{"formula": "ReAl12", "sg": "Im-3", "xc": "r²SCAN", "average QTAIM charge of Re [e]": -6.50, "average QTAIM charge of Al [e]": 0.54}
{"formula": "NbRuIrPt", "sg": "#47", "xc": "r²SCAN", "second-order elastic constant C11 [GPa]": 479, "second-order elastic constant C12 [GPa]": 229, "second-order elastic constant C13 [GPa]": 217, "second-order elastic constant C22 [GPa]": 502, "second-order elastic constant C23 [GPa]": 188, "second-order elastic constant C33 [GPa]": 514}
{"formula": "Pd2NiSi", "sg": "#63", "xc": "r²SCAN", "ħω_p (intraband, unscreened) [eV]": 4.89, "lowest unscreened intraband plasma energy over electric-field directions [eV]": 4.53, "lowest volume plasmon energy E_p [eV]": 14.53, "localized surface plasmon resonance quality factor −ε_1/ε_2 at 633 nm": 0.26, "solar absorptance α_s (opaque) [%]": 39, "visible light transmittance of a 10 nm film [%]": 28}
{"formula": "AgOF2", "sg": "#5", "xc": "r2SCAN+rVV10", "distance to the convex hull [meV atom⁻¹]": 79, "cohesive energy (E_coh) [eV atom⁻¹]": 2.89, "density [g/cm^3]": 4.09}
{"formula": "NiPdZnAl", "sg": "P4mm", "xc": "r²SCAN", "average QTAIM charge of Ni [e]": -1.09, "average QTAIM charge of Pd [e]": -1.12, "average QTAIM charge of Zn [e]": 0.31, "average QTAIM charge of Al [e]": 1.91}
{"formula": "Ti2MoRh", "sg": "#123", "xc": "r²SCAN", "λ_dip (reflectance) [nm]": 420, "dip reflectance [%]": 51}
{"formula": "lithium niobite (LiNbO2)", "sg": "#160", "xc": "r²SCAN", "electron effective mass [m₀]": 2.90}
{"formula": "C11H12Cl2", "sg": "P-1", "xc": "r2SCAN+rVV10", "second-order elastic constant C24 [GPa]": 3.0, "second-order elastic constant C25 [GPa]": -0.2, "second-order elastic constant C26 [GPa]": 0.9, "second-order elastic constant C34 [GPa]": 0.6, "second-order elastic constant C35 [GPa]": 0.1, "second-order elastic constant C36 [GPa]": 1.6}
{"formula": "Cs2ReClF6", "sg": "C2/m", "xc": "r2SCAN shifted to the HSE06 gap", "refractive index in the long-wavelength limit": 1.58, "ion-clamped dielectric constant": 2.50, "refractive index at a wavelength of 589 nm": 1.57, "long-wavelength birefringence": 0.045, "optical birefringence at 589 nm": 0.062, "threshold energy for direct absorption of 1 per micrometer [eV]": 1.84}
{"formula": "BaZn3", "sg": "#59", "xc": "r²SCAN", "Ba 5p PDOS per atom integrated over occupied states": 6.0, "occupied Ba 5p band center relative to the Fermi level [eV]": -14.11, "Zn 3d PDOS per atom integrated over occupied states": 10, "occupied Zn 3d band center relative to the Fermi level [eV]": -7.47}
{"formula": "Al2GeS4", "sg": "#66", "xc": "r²SCAN", "Al-site V_zz [×10²¹ V/m²]": -1.42, "Al quadrupolar asymmetry parameter η_Q": 0.42, "magnitude of e²qQ/h at the Al site [MHz]": 5.03, "highest ν_NQR(Al) [MHz]": 1.46, "Ge-site V_zz [×10²¹ V/m²]": -1.77, "Ge quadrupolar asymmetry parameter η_Q": 0.64}
{"formula": "Ra2Eu(BO3)2", "sg": "#12", "xc": "r²SCAN", "closest B–O contact distance [Å]": 1.39, "closest Eu–O contact distance [Å]": 2.46, "closest Ra–O contact distance [Å]": 2.87}